Calculated properties

According to r²SCAN+rVV10, defective SrZrO3 in the perovskite structure with 1 O vacancy and 2 Zr-site Er per 8 f.u. (cell relaxed to zero stress, most favorable configuration found, in space group Pm, pseudocubic coordinate system with a ≤ b ≤ c) (remark: not checked against measurements; includes local shifts around the defects) has an average polar displacement of Zr along a of 0.000 Å, an average Zr polar off-centering along b of 0.025 Å and an average Zr polar off-centering along c of 0.026 Å.
At the DFT (PBEsol) level, perovskite BaZrO3 with Ba partly replaced by 1 Bi and 1 K in 8 formula units (cell relaxed to zero stress, most favorable configuration found, in space group Pm, pseudocubic coordinate system with a ≤ b ≤ c) (remark: not checked against measurements; includes local shifts around the defects) shows an average polar displacement of Zr along a of 0.000 Å, an average Zr polar off-centering along b of 0.044 Å and an average Zr polar off-centering along c of 0.066 Å.
According to DFT (PBEsol), perovskite SrZrO3 with 1 Zr replaced by Al and 1 O by F in a supercell of 8 formula units (most favorable arrangement found, cell and ions relaxed, space group P1, referred to pseudo-cubic axes a ≤ b ≤ c) (remark: not checked against measurements; includes local shifts around the defects) has an average polar displacement of Zr along a of 0.000 Å, an average Zr polar off-centering along b of 0.007 Å and an average Zr polar off-centering along c of 0.033 Å.